[r²SCAN] (0 0 1) K2NiF4-type CrO₄Sr₂ surface, thickness t = 12.5 Å: net spin moment = 0.3 Bohr magnetons per atom
[rVV10] MoPtS₃Se (space group No. 6), isolated sheet, 3-layer slab: net spin moment = 0.0 Bohr magnetons per atom
[GGA-PBEsol] SeV, slab cut parallel to the (112̄0) plane, approximately 7 Å thick, with S on the outermost Se sites: net spin moment = 1.0 Bohr magnetons per atom
[GGA-PBEsol] (0 1 0) BFeNi surface (space group No. 46), thickness t = 10.0 Å: net spin moment = 0.8 Bohr magnetons per atom